amorphous In-Ga-Zn-O (In:Ga:Zn = 1:4:1), Ga atom (bonded to 5 O at 1.86 to 2.09 Å), quenched structure 7, no defects
functional: LAK on r2SCAN geometries
remark: such values missed their lab check; a learned potential made the glass
⁷¹Ga quadrupole coupling C_Q (eQV_zz/h): -10.0 MHz

amorphous ternary oxide containing indium and gallium in a mole ratio of 1 to 5, Ga atom (bonded to 4 O; 2.70 Å from the defect) at an O vacancy (charge +2; the missing O was bonded to 4 Ga; nearest metals Ga at 2.1 Å, Ga at 2.3 Å, Ga at 2.4 Å, Ga at 2.7 Å and Ga at 3.1 Å)
functional: HSE06 on r2SCAN geometries
remark: such values missed their lab check; a learned potential made the glass; includes a lasting rearrangement of the glass
⁷¹Ga quadrupole coupling C_Q (eQV_zz/h): -15.5 MHz

amorphous InGaZnO₄ (a-InGaZnO₄), Ga atom (bonded to 4 O; 3.62 Å from the defect) at an O vacancy holding one H (charge -1; as H on metal; the missing O was bonded to 3 In and 1 Zn; nearest metals In at 1.7 Å, Zn at 1.7 Å, In at 2.1 Å, In at 2.5 Å and Ga at 3.6 Å)
functional: HSE06 on r2SCAN geometries
remark: such values missed their lab check; a learned potential made the glass; it may ionize in a larger cell; metals trap two of the electrons, and in HSE06 such forms are almost never as stable as charge +1
⁷¹Ga quadrupole coupling C_Q (eQV_zz/h): -14.3 MHz

amorphous ternary oxide containing indium and gallium in a mole ratio of 2 to 1, Ga atom (bonded to 4 O; 2.47 Å from the defect) at an O vacancy holding one H (charge +1; as H on metal; the missing O was bonded to 2 In and 2 Ga; nearest metals Ga at 1.8 Å, Ga at 2.6 Å, In at 2.7 Å, Ga at 3.5 Å and Ga at 3.5 Å)
functional: HSE06 on r2SCAN geometries
remark: such values missed their lab check; a learned potential made the glass; includes a lasting rearrangement of the glass
⁷¹Ga quadrupole coupling C_Q (eQV_zz/h): 25.6 MHz

amorphous Ga-Zn oxide (Ga:Zn = 5:1), Ga atom (bonded to 5 O; 3.85 Å from the defect) at an O vacancy (charge +2; the missing O was bonded to 3 Ga; nearest metals Ga at 2.3 Å, Ga at 2.3 Å, Ga at 2.9 Å, Ga at 3.0 Å and Zn at 3.3 Å)
functional: LAK on r2SCAN geometries
remark: such values missed their lab check; a learned potential made the glass; includes a lasting rearrangement of the glass; the sign means little, as η is near 1
⁷¹Ga quadrupole coupling C_Q (eQV_zz/h): 7.6 MHz

amorphous Ga2O3, Ga atom (bonded to 5 O; 3.73 Å from the defect) at an O vacancy (charge +2; the missing O was bonded to 3 Ga; nearest metals Ga at 2.4 Å, Ga at 2.5 Å, Ga at 2.7 Å, Ga at 3.1 Å and Ga at 3.7 Å)
functional: DFT-r2SCAN
remark: such values missed their lab check; a learned potential made the glass; includes a lasting rearrangement of the glass
⁷¹Ga quadrupole coupling C_Q (eQV_zz/h): -14.4 MHz
EFG tensor asymmetry: 0.42

amorphous Ga-Zn oxide (Ga:Zn = 1:1), Ga atom (bonded to 4 O; 2.40 Å from the defect) at interstitial H (charge +1; as a hydroxyl; nearest metals Ga at 2.4 Å, Zn at 2.6 Å, Zn at 2.9 Å, Ga at 3.2 Å and Zn at 3.2 Å)
functional: LAK on r2SCAN geometries
remark: such values missed their lab check; a learned potential made the glass; includes a lasting rearrangement of the glass
⁷¹Ga quadrupole coupling C_Q (eQV_zz/h): -16.2 MHz

amorphous ternary oxide containing gallium and zinc in a mole ratio of 1 to 5, Ga atom (bonded to 4 O at 1.82 to 1.90 Å), quenched structure 5, no defects
functional: r2SCAN with semicore states
remark: such values missed their lab check; a learned potential made the glass
⁷¹Ga quadrupole coupling C_Q (eQV_zz/h): 13.5 MHz

amorphous In-Ga oxide (In:Ga = 1:1), Ga atom (bonded to 5 O at 1.85 to 2.12 Å), defect-free, quenched sample 6
functional: r2SCAN with semicore states
remark: such values missed their lab check; a learned potential made the glass
⁷¹Ga quadrupole coupling C_Q (eQV_zz/h): -32.3 MHz

amorphous ternary oxide containing gallium and zinc in a mole ratio of 2 to 1, Ga atom (bonded to 4 O at 1.82 to 1.87 Å), quenched structure 8, no defects
functional: LAK on r2SCAN geometries
remark: such values missed their lab check; a learned potential made the glass
⁷¹Ga quadrupole coupling C_Q (eQV_zz/h): -14.5 MHz

amorphous ternary oxide containing gallium and zinc in a mole ratio of 1 to 2, Ga atom (bonded to 4 O; 3.77 Å from the defect) at an O vacancy (charge 0; the missing O was bonded to 1 Ga and 2 Zn; nearest metals Zn at 1.3 Å, Ga at 1.6 Å, Zn at 1.7 Å, Zn at 3.4 Å and Ga at 3.5 Å)
functional: LAK on r2SCAN geometries
remark: such values missed their lab check; a learned potential made the glass; the sign means little, as η is near 1
⁷¹Ga quadrupole coupling C_Q (eQV_zz/h): 10.2 MHz

amorphous In-Ga-Zn-O (In:Ga:Zn = 1:3:2), Ga atom (with a share of the trapped electrons; neighbours O at 1.85, 2.01 and 2.08 Å; nearest metal Zn at 2.57 Å; 1.59 Å from the defect) at an O vacancy with one H 2.1 Å away (charge -1; as H on metal; the missing O was bonded to 1 In, 1 Ga and 1 Zn; the metals nearest to the vacant site are Zn at 1.5 Å, Ga at 1.6 Å, In at 2.4 Å, Ga at 3.1 Å and Zn at 3.3 Å)
functional: DFT-r2SCAN
remark: such values missed their lab check; a learned potential made the glass; the structure isn't a minimum in HSE06; metals trap two of the electrons, and in HSE06 such forms are almost never as stable as charge +1
⁷¹Ga quadrupole coupling C_Q (eQV_zz/h): -29.0 MHz
EFG tensor asymmetry: 0.59